Simulation summary

α-cristobalite SiO₂(101) surface with 4.9 single silanol groups per nm², band of the torsion of OH bonded to Si (one mode per cell) at the reacting site after the step Hf-O-H* + SiMe3(NMe2) → Hf-O-SiMe3* + HNMe2 (earlier: HfCl4 binds at O-H and loses Cl as HCl, then H2O replaces the grafted group's Cl with OH, releasing HCl (three times)), in-plane cell area of 1.6 nm² by rev-vdW-DF2 (remark: not checked against measurements; another conformer than in r2SCAN+rVV10; the product may have lower forms) => surface-normal component of the infrared intensity per cell 6.5 km/mol
otherwise H-passivated (110) surface of Si, band of the antisymmetric Ge-H stretch of GeH3 bonded to Ge (one mode per cell) at the reacting site after the step Ge2H6(g) → GeH3* + GeH3* (at two bonded surface atoms (bare Si and bare Ge)), in-plane cell area of 1.3 nm² by r²SCAN+rVV10 (remark: not checked against measurements; the product may have lower forms) => surface-normal component of the infrared intensity per cell 0.0 km/mol
bare (110)-oriented Mo, band of the umbrella of CH3 bonded to In and Mo (one mode per cell) at the reacting site after the step InMe3 → InMe2* + Me*, in-plane cell area of 1.1 nm² by r²SCAN+rVV10 (remark: not checked against measurements; the product may have lower forms) => surface-normal component of the infrared intensity per cell 0.1 km/mol
adsorbate-free Ge(100) with tilted dimers in a p(2×2) arrangement, band of the symmetric C-H stretch of CH3 bonded to N (the higher in wavenumber of 2 such; 2 modes per cell) at the reacting site after the step Hf(NEtMe)4 → Hf(NEtMe)3* + NEtMe*, in-plane cell area of 1.3 nm² by DFT-PBEsol (remark: not checked against measurements; another conformer than in r2SCAN+rVV10; the product may have lower forms) => surface-normal component of the infrared intensity per cell 6.3 km/mol
hydroxylated α-Al₂O₃(0001) with a bridging OH density of 15.3 nm⁻², band of the bend of OH bonded to two Al (the highest in wavenumber of 4 such; one mode per cell) at the reacting site before the step Ru(chd)(CO)3 → Ru(chd)(CO)2* + CO (chd = 1,3-cyclohexadiene), in-plane cell area of 1.4 nm² by rev-vdW-DF2 (remark: not checked against measurements) => surface-normal component of the infrared intensity per cell 16 km/mol
hydroxylated m-HfO₂(001) surface at a bridging OH coverage of 7.6 nm⁻², band of the bend of OH bonded to two Hf (the highest in wavenumber of 4 such; one mode per cell) at the reacting site after the step O-H* + MoO2Cl2 → O-MoO2Cl* + HCl, in-plane cell area of 1.1 nm² by r²SCAN+rVV10 (remark: not checked against measurements; the product may have lower forms) => surface-normal component of the infrared intensity per cell 0.1 km/mol
Ru(0001) with hcp-site O at one-quarter-monolayer coverage in a (2×2) arrangement, band of the C-C stretch of CH bonded to two C and two Ru (mixed with the bend of CH bonded to two C and two Ru; C-C stretch of CH bonded to two C and Ru; one mode per cell) at the reacting site after the step RuCp2 → C10H9Ru* + H* (RuCp2 dissociates at a C-H bond of a ring), in-plane cell area of 1.0 nm² by r²SCAN+rVV10 (remark: not checked against measurements; the product may have lower forms) => surface-normal component of the infrared intensity per cell 2.2 km/mol
β-Si₃N₄(0001) covered with NH₂ (6.0 nm⁻²) and NH (6.0 nm⁻²), band of the antisymmetric Si-Cl stretch of Cl bonded to Si (one mode per cell) at the reacting site after the step N-H* + SiHCl3 → N-SiHCl2* + HCl, in-plane cell area of 1.5 nm² by r²SCAN+rVV10 (remark: not checked against measurements; the product may have lower forms; less sure, as it couples to atoms that were held) => surface-normal component of the infrared intensity per cell 22 km/mol